Sc7GaN8 (R-3m) by DFT (PBE) → ρ_calc 4.556 g/cm³, average nearest-neighbor distance 2.241 Å, cell length a 3.183 Å, c lattice constant 61.88 Å, avg. NN distance at the Ga site (6 neighbors) 2.192 Å
As1 Sb3 Se3 Te3, isolated sheet by rVV10 (remark: doubtful) → valence band maximum below the vacuum level 5.26 eV
NaZnP (P4/nmm) by PET-OMAD-S (machine-learned potential) → cell volume per atom 18.4 Å3/atom
La2 Mg1 O4 (I4/mmm) by DFT (PBEsol) → directionally averaged hole effective mass (harmonic mean) 1.731 m_0